Simulation summary

clean (110) surface of molybdenum in comparison with amorphous SiO2 bearing 4.1 OH per square nanometer, initial uptake of MoO2Cl2 after the inhibitor butanoic acid (100 Pa; a full layer wherever it stays), under 10 Pa of precursor / transition-state theory on rev-vdW-DF2//r2SCAN+rVV10 (no better than guessing on published processes) (remark: this method missed its lab check on sticking probabilities; first steps on ideal surfaces, not a film's selectivity; one patch of a glass that a learned potential made; the slab has a lower form; this approach missed its lab check on selectivity; uptake on SiO2 is rough) / log10(R_Mo(110)/R_SiO2) for uptake at 250 °C: 10.1